the gas-phase reaction Se(NHtBu)2 → Se(NH2)(NHtBu) + Me2C=CH2 was studied in ωB97M(2)//PBE0-D3(BJ) (remark: not checked against measurements), where its enthalpy of activation at 298 K (one step) equals 285.1 kJ/mol.